an intermediate of the gas-phase ligand exchange TiF4 + Al(C2H5)3 → Ti(C2H5)F3 + Al(C2H5)2F, singlet, with both the old and the new bonds by ωB97M-V//ωB97X-D3(BJ) (remark: not checked against measurements) => enthalpy at 298 K relative to the separated reactants -70.0 kJ/mol
the reactant complex of the gas-phase reaction MoOF4 + cyclo[OSiH2OSiH2OSiH2] → MoO(OSiH2OSiH2OSiH2F)F3, singlet; second reactant: a molecular model of a siloxane ring of three Si; surface modeled: silica by PW6B95-D3(BJ)//ωB97X-D3(BJ) (remark: not checked against measurements) => enthalpy at 298 K relative to the separated reactants -55.0 kJ/mol
reactant complex of the gas-phase abstraction Ir(acac)(cod) + OH → Ir(CH3C(O)CHC(CH2)O)(cod) + H2O, doublet; acac: acetylacetonate, cod: 1,5-cyclooctadiene by ωB97M-V//ωB97X-D3(BJ) (remark: not checked against measurements) => enthalpy at 298 K relative to the separated reactants -156.6 kJ/mol
an intermediate of the gas-phase ligand exchange Ir(acac)(CO)2 + SiCl4 → IrCl(CO)2 + SiCl3OC(CH3)(CHC(CH3)(O)), singlet, with both the old and the new bonds; acac: acetylacetonate by PBE0-D3(BJ)//ωB97X-D3(BJ) (remark: not checked against measurements) => enthalpy at 298 K relative to the separated reactants 47.0 kJ/mol
intermediate in the gas-phase formation of MoH(O)₂Br and Al(CH₃)₂Br from MoO₂Br₂ and AlH(CH₃)₂ via ligand exchange, singlet, with both the old and the new bonds by r2SCAN-D4//ωB97X-D3(BJ) (remark: not checked against measurements) => enthalpy at 298 K relative to the separated reactants -96.1 kJ/mol
an intermediate of the gas-phase oxidative addition RhCp + H2 → RhH2Cp, triplet, with both the old and the new bonds by PBE0-D3(BJ)//ωB97X-D3(BJ) (remark: not checked against measurements) => enthalpy at 298 K relative to the separated reactants -80.3 kJ/mol
the reactant complex of the gas-phase abstraction Ni(dmap)2 + H → Ni(CH3N(CH3)CH2C(CH3)O)(dmap) + H2, doublet; dmap: 1-dimethylamino-2-propoxide by r2SCAN-D4//ωB97X-D3(BJ) (remark: not checked against measurements) => enthalpy at 298 K relative to the separated reactants -118.1 kJ/mol
reactant complex for the gas-phase reaction of SiCl₃(CH₂CH₂CH₃) with SiF(OH)(OSiH₃)₂ to give SiCl₂(CH₂CH₂CH₃)(OSiF(OSiH₃)₂) and HCl, singlet; second reactant: a molecular model of a silanol beside a fluoride; surface modeled: silica by PBE0-D3(BJ)//ωB97X-D3(BJ) (remark: not checked against measurements) => enthalpy at 298 K relative to the separated reactants -26.4 kJ/mol